Computed values

formula  symmetry  system  method  remark  result  measured
ordered Sn₀.₇₅Si₀.₂₅O₂  #10  -  r²SCAN  -  GH 110.9 GPa; E_Hill 286.4 GPa; VRH Poisson's ratio 0.291; vL (polycrystal) 7.633 km/s; isotropic aggregate VS 4.142 km/s; elastic Debye temperature θD 619.3 K  -
Zr₂CN  #166  B_C center, 1 out of 8  PET-OMat-S (machine-learned potential)  -  substitution energy E_sub 1.02 eV  -
ZrMoP  #189  -  GGA-PBE  doubtful: it includes the strain energy of another functional's geometry  formation energy per atom -1.01 eV per atom  -
Sr2TiRuO6  P4/mmm  -  GGA-PBE  -  N(E) within ~0.4 eV of EF 0.354 states/eV per atom; spin polarisation in the vicinity of the Fermi level -3.06 %; maximum site-projected spin moment 0.122 μB  -
SnSSe  Cm  sheet, 2 layers  LDA  doubtful  CBM effective mass 0.34 m₀  -
Ge₂BiSbTe₅  #8  (0 1 0) slab, 6.2 Å slab  GGA-PBE  -  conduction band minimum below the vacuum level 3.77 eV  -
TlInP₂S₇  #5  As_P center, 1 out of 6  GGA-PBE  -  substitution energy E_sub 1.05 eV  -
ZnSiN₂  #156  (11-20) slab, 9.1 Å slab  HSE06@PBE  -  computed bandgap energy 2.53 eV  -
YSc₂InN₄  #99  at a (001) biaxial strain of -0.75%  GGA-PBEsol  -  length of lattice vector a 3.240 Å; unit-cell parameter c 9.362 Å  -
NaCl-type MgSe  -  -  GGA-PBE  -  εs 19.3  -
IrPdSi₂  #31  (0 1 0) slab, 10.8 Å slab  GGA-PBEsol  -  work function Φ 4.98 eV  -
SrTiO₃  #194  neutral V_Ti center (site 1 of 2), 30-atom supercell  r²SCAN  doubtful  M_tot per cell 4 μB  -
CdZnSSe  #160  boron-for-zinc substitution (next to 4 S), 1 in 8  r²SCAN  -  substitution energy E_sub 3.70 eV  -
rhombohedral Bi2Se3  R-3m  sheet, 1 layer  rev-vdW-DF2  -  CBM effective mass 0.11 m₀  -
TaNb₂WO₈  #2  -  GGA-PBE  doubtful: it includes the strain energy of another functional's geometry  formation energy per atom -2.34 eV per atom  -
Cd₃SSe₂  #44  -  GGA-PBEsol  -  length of lattice vector a 4.245 Å; unit-cell parameter b 12.74 Å; unit-cell parameter c 5.998 Å; calculated density 5.397 g cm⁻³; mean NN distance 2.564 Å; minimum distance between any two atoms 2.527 Å  -
Ga5AlAs4Sb2  P1  Ge substituting for Ga (site 3 of 5), 1 in 10  PET-OMat-S+D3(BJ) (machine-learned potential)  -  substitution energy E_sub 0.71 eV  -
MnS₂  #205  (0 0 1) slab, 10.9 Å slab  WC  -  work function Φ 4.84 eV  -
Bi3SbSeTe5  Cm  -  GGA-PBEsol  without LO-TO splitting  top zone-centre optical mode 154 cm⁻¹  -
1T-TiSSe  #156  two-dimensional crystal, layer count 3  LDA  -  electronic density of states at the Fermi level N(EF) 0.261 states/eV per atom  -
ordered Sn₀.₅Ge₀.₅S₀.₂₅Se₀.₇₅  #6  two-dimensional crystal, layer count 1  LDA  doubtful  conduction band minimum below the vacuum level 3.50 eV  -
LiCuGa₂S₄  #121  neutral Cu_Li center, 32-atom supercell  GGA-PBEsol  -  computed maximum gap around the Fermi energy 0.782 eV; computed HOMO-LUMO gap 0.782 eV  -
AlSb  F-43m  (110) surface, 17.6 Å film  r²SCAN  -  surface energy per unit area 0.66 J/m^2  -
IrWO₅  #38  neutral Liᵢ center, 28-atom supercell  LAK  -  N(E) within ~0.4 eV of EF 0.263 states/eV per atom  -
NaCuCl₂  #156  (11-20) slab, 8.1 Å slab  PET-OMAD-S+D3(BJ) (machine-learned potential)  -  surface energy per unit area 0.22 J/m^2  -
AgAl  #166  -  LDA  -  N(E) within ~0.2 eV of EF 0.338 states/eV per atom; average vF 10.28 10⁵ m/s  -
FePtNi₂  #47  (1 1 0) slab, 6.3 Å slab  GGA-PBEsol  -  work function Φ 5.25 eV  -
ordered Mg₀.₂Cd₀.₂Zn₀.₆Se  #44  -  r²SCAN  -  length of lattice vector a 4.096 Å; unit-cell parameter b 4.097 Å; unit-cell parameter c 29.28 Å  -
MoSeTe  #164  -  PBE+D3(BJ)  -  formation energy per atom -0.46 eV per atom  -
CdSnPAs  R3m  neutral P vacancy, 28-atom cell  GGA-PBEsol  -  avg. 1NN radial relaxation around the defect (+ outward, − inward) -0.199 Å; largest displacement of a host atom 0.360 Å  -
rutile TiO₂  -  (1 1 0) slab, 9.7 Å slab  GGA-PBEsol  -  mean NN distance 1.884 Å; separation of the film's two opposite outermost atomic planes 8.928 Å; minimum distance between any two atoms 1.827 Å  -
InGaP2  P3m1  (11-20) surface, 10.0 Å film  r²SCAN  -  computed bandgap energy 1.69 eV  InGaP2 (phase not stated): band gap 1.83 eV (p-type)